Simulation summary

Crystal & Case & Functional & Remark & Result \\
\hline
the gas-phase oxidative addition Ir(CH2CHCH2)(CO)3 + HCl → IrH(CH2CHCH2)Cl(CO)3 & - & r2SCAN-D4//ωB97X-D3(BJ) & the same calculation in ωB97M-V missed its lab check on activation energies & activation enthalpy at 298 K (from separated reactants, singlet path) 85.4 kJ/mol \\
surface-bound AlCl on aluminum-terminated Al3Ti(110) & - & r2SCAN+rVV10//rev-vdW-DF2 & the same calculation in rev-vdW-DF2 missed its lab check on binding energies & harmonic free energy of adsorption at 10 Pa (200 °C) -1.36 eV; harmonic free energy of adsorption at 10 Pa (300 °C) -1.13 eV; harmonic free energy of adsorption at 10 Pa (400 °C) -0.90 eV \\
N on O's site in amorphous In-Zn oxide (In:Zn = 5:1) & at an O site originally bonded to In at 2.06 Å, In at 2.13 Å, In at 2.24 Å & HSE06 (relaxed in HSE06) & a learned potential made the glass; not checked against measurements, and a related check on crystals missed; one site in one model; includes a lasting rearrangement of the glass & transition level below conduction band (+1/0) -0.20 eV; transition level above valence band (+1/-1) 2.09 eV; transition level above valence band (+1/0) 2.14 eV \\
ruthenium substituted for nickel at the (110) twin boundary in MnP-structured NiSi & substituting on the most open Ni site, one solute atom per 0.68 nm² & DFT (r2SCAN) & not checked against measurements & segregation energy from a substitutional site in bulk NiSi (negative if bound) -0.10 eV \\